LAK on r2SCAN geometries predicts that an In atom (with a share of the trapped electrons; neighbours O at 2.22, 2.24, 2.25 and 2.31 Å; nearest metal Ga at 2.75 Å; 1.69 Å from the defect) at an O vacancy holding one H (charge -1; as H on metal; the missing O was bonded to 1 In and 2 Ga; nearest metals Ga at 1.6 Å, In at 1.7 Å, Ga at 2.1 Å, Ga at 3.2 Å and Ga at 3.8 Å) in non-crystalline In-Ga oxide of metal composition In:Ga = 1:2 (remark: such values missed their lab check, which had only other elements; a learned potential made the glass; metals trap two of the electrons, and in HSE06 such forms are almost never as stable as charge +1) has a ¹¹⁵In C_Q of -210 MHz and a quadrupolar asymmetry parameter ηQ of 0.81.
DD-PBE0 + transition-state theory with r2SCAN prefactors gives interstitial F in amorphous In-Zn oxide (In:Zn = 2:1) (mean over sites) (remark: a learned potential made the glass; not checked against measurements; a lower hop is often missed; one hop doesn't show how mobile it is) a log10 of the F jump frequency per second via the lowest-barrier path, q = -1, at 100 °C of -0.4, a log10 of the F jump frequency per second via the lowest-barrier path, q = -1, at 250 °C of 3.4 and a log10 of the F jump frequency per second via the lowest-barrier path, q = -1, at 400 °C of 5.5.
HSE06 ΔSCF on r2SCAN geometries predicts that an O atom (neighbours Ga at 1.85 Å (which has 4 O), Ga at 1.88 Å (5 O), Ga at 1.99 Å (5 O)) in amorphous 3:1:1 indium-gallium-zinc oxide (quenched sample no. 7, free of defects) (remark: not checked against measurements; a learned potential made the glass) has a ΔBE(O 1s) relative to the O mean in the defect-free film of 0.27 eV.
r2SCAN on HSE06 geometries gives the nitrogen–zirconium complex (NO–ZrAl) in alpha-Al2O3 (charge +1, spin 1/2, about C1 symmetry, nucleus: O with 4 Al at 1.86 to 1.98 Å, 2.66 Å from the atom with the most spin) (remark: in a test radical the isotropic part was over 25% off the all-electron value) an isotropic part of the ¹⁷O hyperfine tensor of -5.03 MHz and a ¹⁷O dipolar hyperfine coupling T (A∥ = a_iso + 2T) of -4.57 MHz.